{"formula": "C", "sg": "Fd-3m", "case": "Fe on C's site, net spin 0 μB at charge 0 and 1 μB at charge -1", "xc": "DFT (r2SCAN)", "offset ΔQ of the potential energy curve minima for charge states 0 and -1 [amu^½ Å]": 0.84, "max. atomic displacement, 0/-1 [angstrom]": 0.10}
{"formula": "Y,Sc-codoped polar orthorhombic (Pca2_1) HfO2 with Y on 3.12% and Sc on 3.12% of the cation sites and compensating vacancies on 1.56% of the O sites", "case": "stress-free, one quasi-random Hf30YScO63 cell, single domain, axis 1 the long one and 3 along the polarization as counted from fluorite", "xc": "DFT (r2SCAN)", "remark": "not checked against measurements", "elastic stiffness constant C11 [GPa]": 371, "elastic stiffness constant C22 [GPa]": 400, "elastic stiffness constant C33 [GPa]": 401, "elastic stiffness constant C23 [GPa]": 132, "elastic stiffness constant C13 [GPa]": 111, "elastic stiffness constant C12 [GPa]": 144}